Computed values

| crystal | method | d(Al-H) to the leaving ligand in the reactant [Å] | total bond order to the leaving ligand (Wiberg-Mayer analysis) | compliance-based force constant of the bond that breaks [N/m] | net Bader charge on the leaving group in the reactant [e] | electronic bond dissociation energy without fragment relaxation [kJ mol⁻¹] |
|---|---|---|---|---|---|---|
| gas-phase reaction AlH2 → AlH + H | PBE0-D3(BJ) | 1.601 | 0.94 | 193 | -0.72 | 223 |